Calculated properties

cubic In1 Sn3 in Fm-3m, cubic, +0.8% axial strain in the [111] direction | MACE-MPA-0 (machine-learned potential) | strain energy per atom 0.185 meV per atom | σ (uniaxial, tension positive) 0.265 GPa
rock-salt ZnO in Fm-3m, cubic, (001) biaxial strain, ε = -1.6% | PET-OMat-S (machine-learned potential) | strain energy per atom 2.979 meV per atom | average in-plane stress (σ_xx + σ_yy)/2 (tensile > 0) -3.059 GPa
LiInS2 in Pna21, +2.25% shear strain between [100] and [010] | MACE-MPA-0 (machine-learned potential) | strain energy per atom 0.707 meV per atom | shear component of the stress tensor 0.428 GPa
tetragonal Ba1 Fe2 O6 Pb1 in P4/mmm, tetragonal, (001) biaxial strain, ε = -1.6% | MACE-MPA-0 (machine-learned potential) | strain energy per atom 4.100 meV per atom | average in-plane stress (σ_xx + σ_yy)/2 (tensile > 0) -3.295 GPa
Ir2Se3 in Pbcn, +1.5% biaxial strain in the (001) plane | DFT (PBEsol) | strain energy per atom 6.059 meV per atom | average in-plane stress (σ_xx + σ_yy)/2 (tensile > 0) 3.772 GPa
ZnS in P63mc, +1.5% uniaxial strain along [0001], other dimensions held | DFT (PBEsol) | strain energy per atom 1.605 meV per atom | σ (uniaxial, tension positive) 2.102 GPa
Pb4SSeTe2 in Pmm2, -0.8% biaxial strain in the (010) plane | DFT (PBE) | strain energy per atom 1.576 meV per atom | average in-plane stress (σ_xx + σ_yy)/2 (tensile > 0) -1.014 GPa
trigonal GeSb4Te7, (0001) biaxial strain, ε = -2.4% | rev-vdW-DF2 | strain energy per atom 8.604 meV per atom | average in-plane stress (σ_xx + σ_yy)/2 (tensile > 0) -1.844 GPa
rhombohedral As7 Ga1 In6 in R3m, rhombohedral, (0001) biaxial strain, ε = -0.5% | DFT (PBE) | strain energy per atom 0.496 meV per atom | average in-plane stress (σ_xx + σ_yy)/2 (tensile > 0) -0.538 GPa
monoclinic Cd1 Hg1 Mg2 Te4 in Cm, monoclinic, (010) biaxial strain, ε = +2% | PET-OMat-S (machine-learned potential) | strain energy per atom 4.838 meV per atom | average in-plane stress (σ_xx + σ_yy)/2 (tensile > 0) 1.096 GPa
willemite-II Si3N4, (111) biaxial strain, ε = +1.5% | GFN1-xTB (tight binding) | strain energy per atom 6.227 meV per atom | average in-plane stress (σ_xx + σ_yy)/2 (tensile > 0) 6.306 GPa
trigonal Cd6 Se1 Te5 in P31m, trigonal, (0001) biaxial strain, ε = +2.4% | SevenNet-l3i5 (machine-learned potential) | strain energy per atom 7.646 meV per atom | average in-plane stress (σ_xx + σ_yy)/2 (tensile > 0) 1.405 GPa